Within r²SCAN+rVV10, CaNb$_{2}$O$_{6}$(100) grown on Ge$_{2}$ON$_{2}$(100) is found to have a work per unit area to separate the interface into two free surfaces of 0.775 J/m², a shortest film–substrate distance of 2.24 Å and an interface dipole potential of -3.86 eV.

Within r²SCAN+rVV10, Ni$_{3}$Ge(110) grown on Ru(10$\bar{1}$1), fit 2 is found to have a work per unit area to separate the interface into two free surfaces of 5.15 J/m², a shortest film–substrate distance of 2.39 Å and a work function of Ni$_{3}$Ge minus that of Ru of -0.244 eV.